Fe₃Sn₂ (No. 166), biaxial ε_∥ = +1.5%, (0001) plane
functional: PBEsol
V/N: 16 Å^3/atom

CrFe₂Ni₉ (No. 123)
functional: r2SCAN
bulk modulus B: 198 GPa

C₄H₃OsO₄P (No. 9), using the C₄H₃FeO₄P cell parameters
functional: r2SCAN+rVV10
remark: doubtful
hole effective mass (harmonic mean over directions): 4.554 m_0

Mo₃WS₁₂ (No. 8)
functional: vdW-DF-cx
electron band mass: 0.99 m_0

Ag₃Au₃Sn₂ (No. 160)
functional: PET-MAD-S 1.6 (machine-learned potential)
V/N: 19 Å^3/atom

ZrTaCr2C4 (R-3m)
functional: HLE17
computed band gap E_g: 0.0 eV

Co7Ge (Pmm2)
functional: AM05
mean density of states in a window of roughly ±0.2 eV centred on E_F: 1.193 states/eV per atom
spin polarization ratio near the Fermi energy: -62.61 %
highest spin magnetic moment among all atomic sites: 1.600 μB

ZrTiO₄ (No. 13), biaxial ε_∥ = -3%, (010) plane
functional: r2SCAN
maximum first-shell O–neighbour separation r_max: 1.924 angstrom
relative change in the (010) interplanar spacing: 3.570 %